* VWO4 in P2/c: r²SCAN+U net spin moment 0.00 μB/atom
* tetragonal BeCu2O4 in I41/amd, #141, temperature: 300: Boltzmann equation in r²SCAN+U average lattice thermal conductivity at 300 K (r2SCAN+U) 38.7 W/(m K), lattice thermal conductivity along the least conductive direction at 300 K (BTE, r2SCAN+U) 10.23 W/(m K), ratio of κph along the most conductive direction to that along the least conductive (300 K, Boltzmann equation, r²SCAN+U) 5.17, mean phonon Γ/ω at 300 K (r2SCAN+U BTE) 0.75 %, wave-like tunneling fraction of the lattice thermal conductivity at 300 K from the Boltzmann transport equation with r2SCAN+U 1.79 %
* tetragonal KLaO8W2 in I-4, #82, (100)-oriented surface: DFT-r2SCAN surface formation energy 0.83 J/m^2
* rhombohedral PdTe3 in R-3m, #166: r²SCAN+rVV10, from the Fermi surface direction-averaged plasma frequency 7.55 eV